Simulation summary

1. CsMg4SbBi2 in No. 123: HSE06 C33 28.68 GPa, C44 9.64 GPa, Poisson's ratio (Hill) 0.228, polycrystalline longitudinal sound velocity 2.882 km s⁻¹, S-wave velocity of the polycrystalline material 1.711 km s⁻¹, elastic Debye temperature θD 175.5 K
2. Y2Sb2Te3 in No. 166: rVV10 C33 44.48 GPa, C44 8.77 GPa, Poisson's ratio (Hill) 0.374, polycrystalline longitudinal sound velocity 2.343 km s⁻¹, S-wave velocity of the polycrystalline material 1.050 km s⁻¹, elastic Debye temperature θD 109.1 K
3. Ti8Fe6IrPt in No. 139: r2SCAN C33 300.2 GPa, C44 79.73 GPa, Poisson's ratio (Hill) 0.321, polycrystalline longitudinal sound velocity 6.120 km s⁻¹, S-wave velocity of the polycrystalline material 3.142 km s⁻¹, elastic Debye temperature θD 441.9 K
4. Ba2SbBr in No. 166, in the unit cell of Ba2BiBr: PBEsol C33 21.80 GPa, C44 14.50 GPa, Poisson's ratio (Hill) 0.256, polycrystalline longitudinal sound velocity 2.766 km s⁻¹, S-wave velocity of the polycrystalline material 1.584 km s⁻¹, elastic Debye temperature θD 151.6 K
5. Ir5Sn2 in P4/mmm: r2SCAN C33 228.6 GPa, C44 92.01 GPa, Poisson's ratio (Hill) 0.351, polycrystalline longitudinal sound velocity 4.245 km s⁻¹, S-wave velocity of the polycrystalline material 2.033 km s⁻¹, elastic Debye temperature θD 264.5 K
6. RbTlSc2Se4 in No. 187, in the unit cell of RbTlSc2S4: HSE06 C33 131.8 GPa, C44 44.64 GPa, Poisson's ratio (Hill) 0.289, polycrystalline longitudinal sound velocity 4.456 km s⁻¹, S-wave velocity of the polycrystalline material 2.428 km s⁻¹, elastic Debye temperature θD 280.3 K
7. Ba5As2OTe in No. 123, in the unit cell of Ba5Sb2OTe: PBEsol C33 47.45 GPa, C44 16.03 GPa, Poisson's ratio (Hill) 0.227, polycrystalline longitudinal sound velocity 3.296 km s⁻¹, S-wave velocity of the polycrystalline material 1.958 km s⁻¹, elastic Debye temperature θD 193.5 K
8. ScAgTe2 in P3m1: HSE06 C33 79.51 GPa, C44 12.40 GPa, Poisson's ratio (Hill) 0.352, polycrystalline longitudinal sound velocity 3.486 km s⁻¹, S-wave velocity of the polycrystalline material 1.668 km s⁻¹, elastic Debye temperature θD 181.1 K
9. hcp La in P63/mmc: PBEsol C33 50.86 GPa, C44 8.63 GPa, Poisson's ratio (Hill) 0.291, polycrystalline longitudinal sound velocity 2.557 km s⁻¹, S-wave velocity of the polycrystalline material 1.388 km s⁻¹, elastic Debye temperature θD 141.7 K; vs measured: La (dhcp, P63/mmc): Poisson's ratio = 0.28 (300 K); La (double hcp (α), P63/mmc): Debye temperature = 142 K (0 K); La (α, P63/mmc): longitudinal speed of sound = 2770 m/s, transverse speed of sound = 1540 m/s
10. Ta2MoSi2 in No. 127: PBEsol C33 308.7 GPa, C44 160.3 GPa, Poisson's ratio (Hill) 0.264, polycrystalline longitudinal sound velocity 5.947 km s⁻¹, S-wave velocity of the polycrystalline material 3.366 km s⁻¹, elastic Debye temperature θD 451.7 K
11. Zr2CoAs2 in No. 194: HSE06 C33 187.2 GPa, C44 112.5 GPa, largest atomic spin magnetic moment 1.181 Bohr magnetons, Poisson's ratio (Hill) 0.263, polycrystalline longitudinal sound velocity 5.859 km s⁻¹, S-wave velocity of the polycrystalline material 3.323 km s⁻¹
12. Nb5C4N in No. 166: r2SCAN C33 525.9 GPa, C44 209.8 GPa, Poisson's ratio (Hill) 0.237, polycrystalline longitudinal sound velocity 8.538 km s⁻¹, S-wave velocity of the polycrystalline material 5.013 km s⁻¹, elastic Debye temperature θD 740.2 K
13. Ca7As3O2 in I4/mmm: r2SCAN C33 94.16 GPa, C44 38.26 GPa, Poisson's ratio (Hill) 0.248, polycrystalline longitudinal sound velocity 5.689 km s⁻¹, S-wave velocity of the polycrystalline material 3.292 km s⁻¹, elastic Debye temperature θD 389.9 K
14. V2MoZrN4 in No. 187: r2SCAN C33 606.9 GPa, C44 188.2 GPa, Poisson's ratio (Hill) 0.264, polycrystalline longitudinal sound velocity 8.617 km s⁻¹, S-wave velocity of the polycrystalline material 4.881 km s⁻¹, elastic Debye temperature θD 752.5 K
15. Au3Cu2 in No. 166, in the unit cell of Pd3Cu2: r2SCAN C33 370.7 GPa, C44 36.19 GPa, Poisson's ratio (Hill) 0.408, polycrystalline longitudinal sound velocity 4.529 km s⁻¹, S-wave velocity of the polycrystalline material 1.785 km s⁻¹, elastic Debye temperature θD 251.7 K
16. RbK5P2 in No. 156: r2SCAN C33 33.75 GPa, C44 5.40 GPa, Poisson's ratio (Hill) 0.298, polycrystalline longitudinal sound velocity 3.577 km s⁻¹, S-wave velocity of the polycrystalline material 1.919 km s⁻¹, elastic Debye temperature θD 193.5 K
17. CaMg2Ge2 in No. 139: r2SCAN C33 119.0 GPa, C44 25.78 GPa, Poisson's ratio (Hill) 0.257, polycrystalline longitudinal sound velocity 5.247 km s⁻¹, S-wave velocity of the polycrystalline material 3.002 km s⁻¹, elastic Debye temperature θD 354.0 K
18. GeSb4Se7 in No. 164: BEEF-vdW C33 11.70 GPa, C44 5.82 GPa, Poisson's ratio (Hill) 0.219
19. V2InN in No. 194: PBEsol C33 287.1 GPa, C44 102.9 GPa, Poisson's ratio (Hill) 0.275, polycrystalline longitudinal sound velocity 6.271 km s⁻¹, S-wave velocity of the polycrystalline material 3.493 km s⁻¹, elastic Debye temperature θD 495.3 K
20. CdGeS2 in No. 123, in the unit cell of MgGeS2: PBEsol C33 222.4 GPa, C44 29.32 GPa, Poisson's ratio (Hill) 0.307, polycrystalline longitudinal sound velocity 5.352 km s⁻¹, S-wave velocity of the polycrystalline material 2.824 km s⁻¹, elastic Debye temperature θD 357.2 K
21. TiAg2Al5 in I4/mmm: HSE06 C33 106.2 GPa, C44 64.10 GPa, Poisson's ratio (Hill) 0.274, polycrystalline longitudinal sound velocity 5.751 km s⁻¹, S-wave velocity of the polycrystalline material 3.211 km s⁻¹, elastic Debye temperature θD 421.0 K
22. NbW3Se7Te in No. 156: r2SCAN+D3(BJ) C33 53.86 GPa, C44 15.13 GPa, Poisson's ratio (Hill) 0.241
23. Ta2TiMo5 in No. 139: PBEsol C33 409.1 GPa, C44 68.05 GPa, Poisson's ratio (Hill) 0.342, polycrystalline longitudinal sound velocity 5.513 km s⁻¹, S-wave velocity of the polycrystalline material 2.703 km s⁻¹, elastic Debye temperature θD 360.3 K
24. Ag2TiN2 in P-3m1: HISS C33 219.0 GPa, C44 42.74 GPa, Poisson's ratio (Hill) 0.309, polycrystalline longitudinal sound velocity 5.616 km s⁻¹, S-wave velocity of the polycrystalline material 2.951 km s⁻¹, elastic Debye temperature θD 424.9 K